Computed values

Within r2SCAN+rVV10, a C atom (bonded to 3 H and Si; one of 3 alike) of intact adsorbed SiMe3Cl on O-covered Mo(110) (0.50 ML, threefold sites, 2×1) (at a coverage of 0.89/nm²) (remark: at best metastable, as a reacted form is lower) is found to have a bond length C-H of 1.09 Å, a bond length C-Si of 1.85 Å and a height above the adsorbate-free surface's top heavy atom of 2.5 Å.

A C atom (bonded to 2 H, C and Al; one of 3 alike) of intact adsorbed AlEt3 on Si(100)-(2×1), with one OH and one H on each dimer, and every OH on the same side of the row (coverage 0.85 per nm²) was studied in r2SCAN+rVV10, where its bond length C-H equals 1.10 Å, its bond length C-C equals 1.54 Å, its bond length C-Al equals 1.99 Å and its height above the adsorbate-free surface's top heavy atom equals 1.0 Å.

Within RPBE at r2SCAN's lattice, a pair made of an interstitial H atom and a C dopant on an O site in alpha-quartz silicon(IV) oxide (C1-symmetric defect with net charge 0) is found to have a bond length C-H (at the defect) of 1.088 Å.

A C atom (in C5H7O2; bonded to H and 2 C) of reacted acetylacetone (enol) (split into C5H7O2 (on Hf) and H (on O)) on clean m-HfO₂(1̄11) (at a coverage of 0.76/nm²) was studied in r2SCAN+rVV10 (remark: other products may be lower), where its bond length C-H equals 1.08 Å, its bond length C-C equals 1.40 Å and its height above the adsorbate-free surface's top heavy atom equals 2.4 Å.

A C atom (in C4H9S; bonded to 3 H and C) of reacted BuSH (split into C4H9S (on Zr) and H (on O)) on hydroxylated monoclinic ZrO2(-111), with 4.5 bridging OH per nm² (coverage 0.75 per nm²) was studied in r2SCAN+rVV10 (remark: other products may be lower), where its bond length C-H equals 1.09 Å, its bond length C-C equals 1.52 Å and its height above the adsorbate-free surface's top heavy atom equals 2.3 Å.

A C atom (in C2H5O; bonded to 2 H, O and C) of reacted Si(OEt)4 (split into C6H15O3Si (on O and Zn) and C2H5O (on Zn)) on pristine surface of amorphous InGaZnO₄ (at a coverage of 0.86/nm²) was studied in r2SCAN+rVV10 (remark: one small patch, and a learned potential made the glass; other products may be lower), where its bond length C-H equals 1.10 Å, its bond length C-O equals 1.43 Å, its bond length C-C equals 1.51 Å and its height above the adsorbate-free surface's top heavy atom equals 1.4 Å.

A C atom (in C6H16N, which has no bond to the surface; bonded to 2 H, N and C; one of 3 alike) of reacted NEt3 (turned into C6H16N (with H from the slab, with no bond to the surface)) on Ru(0001), with a full layer of H in fcc hollows (coverage 0.99 per nm²) was studied in r2SCAN+rVV10 (remark: other products may be lower), where its bond length C-H equals 1.09 Å, its bond length C-N equals 1.51 Å, its bond length C-C equals 1.51 Å and its height above the adsorbate-free surface's top heavy atom equals 4.0 Å.

A C atom (bonded to H and 3 F) of intact adsorbed CHF3 on amorphous Al₂O₃ with 7.2 F atoms/nm² (at a coverage of 0.90/nm²) was studied in r2SCAN+rVV10 (remark: one small patch, and a learned potential made the glass; the surface is metastable, as it has a lower form), where its bond length C-H equals 1.09 Å, its shortest bond length C-F equals 1.31 Å, its longest bond length C-F equals 1.45 Å and its height above the adsorbate-free surface's top heavy atom equals 0.7 Å.